low-density a-InGaZnO$_4$ (ρ = 5.24 g/cm³), O atom (bonded to 2 In and 1 Zn; 2.91 Å from the defect) at interstitial H (charge +1; as a hydroxyl; nearest metals Zn at 2.4 Å, Zn at 2.4 Å, In at 2.7 Å, In at 2.7 Å and In at 2.7 Å) by LAK on r²SCAN geometries (remark: such values missed their lab check; a learned potential made the glass) → nuclear quadrupole coupling constant C_Q of ¹⁷O 3.79 MHz